Q: What does PET-OMat-S (machine-learned potential) give for Co3PdMn4 (Im-3m)?
A: The shear modulus (Hill average) is 77.18 GPa, the Young's modulus (Hill average) is 205.2 GPa, the elastic constant C11 is 262.7 GPa, the elastic constant C12 is 168.6 GPa, the elastic constant C44 is 107.5 GPa and the Poisson's ratio (Hill average) is 0.329.

Q: What does MACE-MPA-0 (machine-learned potential) give for YMo2Al4 (I4/mmm, tetragonal)?
A: The shear modulus (Hill average) is 68.41 GPa, the Young's modulus (Hill average) is 174.3 GPa, the elastic constant C11 is 193.9 GPa, the elastic constant C12 is 97.52 GPa, the elastic constant C13 is 68.97 GPa and the elastic constant C33 is 308.7 GPa.

Task: estimate the PET-OMAD-S (machine-learned potential) result for ScIrCu (Cmcm, orthorhombic).
Answer: shear modulus (Hill average) 54.84 GPa, Young's modulus (Hill average) 146.7 GPa, Poisson's ratio (Hill average) 0.337, longitudinal speed of sound in a polycrystal 4.580 km/s, transverse speed of sound in a polycrystal 2.270 km/s and elastic Debye temperature 303.3 K

Q: What does EAM (force field) give for Ta2WMo3 (Amm2, orthorhombic)?
A: The shear modulus (Hill average) is 105.6 GPa, the Young's modulus (Hill average) is 277.7 GPa, the Poisson's ratio (Hill average) is 0.315, the longitudinal speed of sound in a polycrystal is 5.270 km/s, the transverse speed of sound in a polycrystal is 2.737 km/s and the elastic Debye temperature is 359.2 K.

Task: estimate the PBEsol result for NaGeSb (R3m, rhombohedral).
Answer: shear modulus (Hill average) 16.90 GPa, Young's modulus (Hill average) 42.68 GPa, elastic constant C11 69.37 GPa, elastic constant C12 17.18 GPa, elastic constant C13 17.08 GPa and elastic constant C33 38.48 GPa

Q: What does Stillinger-Weber (force field) give for Cd6ZnS7 (R3m, rhombohedral)?
A: The shear modulus (Hill average) is 41.22 GPa, the Young's modulus (Hill average) is 102.5 GPa, the elastic constant C11 is 125.5 GPa, the elastic constant C12 is 38.41 GPa, the elastic constant C13 is 35.40 GPa and the elastic constant C33 is 128.5 GPa.

Q: What does MACE-MPA-0 (machine-learned potential) give for scheelite-type yttrium orthoarsenate (I41/a, tetragonal)?
A: The shear modulus (Hill average) is 62.30 GPa, the Young's modulus (Hill average) is 163.2 GPa, the elastic constant C11 is 242.6 GPa, the elastic constant C12 is 115.0 GPa, the elastic constant C13 is 94.79 GPa and the elastic constant C33 is 204.4 GPa.

Task: estimate the HSE06 result for Co3AgC (Pm-3m, cubic) (remark: doubtful).
Answer: shear modulus (Hill average) 88.91 GPa, Young's modulus (Hill average) 226.8 GPa, elastic constant C11 314.6 GPa, elastic constant C12 95.05 GPa, elastic constant C44 77.18 GPa and Poisson's ratio (Hill average) 0.275

Task: estimate the PBEsol result for Mg2ZnSn3O6 (Fmm2, orthorhombic).
Answer: shear modulus (Hill average) 18.98 GPa, Young's modulus (Hill average) 52.49 GPa, highest zone-centre vibration of the computed cell 600.5 cm⁻¹, energy of mixing from MgSnO2 and ZnSnO2 in the I4mm structure 7.225 meV/atom, Poisson's ratio (Hill average) 0.383 and longitudinal speed of sound in a polycrystal 4.594 km/s

Q: What does PET-MAD-S 1.6 (machine-learned potential) give for RhZn2Ga (P4/mmm, tetragonal)?
A: The shear modulus (Hill average) is 42.41 GPa, the Young's modulus (Hill average) is 114.6 GPa, the elastic constant C11 is 159.8 GPa, the elastic constant C12 is 125.4 GPa, the elastic constant C13 is 107.5 GPa and the elastic constant C33 is 160.6 GPa.

Q: What does MACE-MPA-0 (machine-learned potential) give for Cu2CdPbTe4 (I-42m, tetragonal)?
A: The shear modulus (Hill average) is 9.64 GPa, the Young's modulus (Hill average) is 26.55 GPa, the elastic constant C11 is 45.51 GPa, the elastic constant C12 is 32.74 GPa, the elastic constant C13 is 31.21 GPa and the elastic constant C33 is 44.25 GPa.

Q: What does PET-OMat-S (machine-learned potential) give for Ti2NiPd (P4mm, tetragonal)?
A: The shear modulus (Hill average) is 50.10 GPa, the Young's modulus (Hill average) is 133.4 GPa, the elastic constant C11 is 163.7 GPa, the elastic constant C12 is 111.3 GPa, the elastic constant C13 is 110.2 GPa and the elastic constant C33 is 199.4 GPa.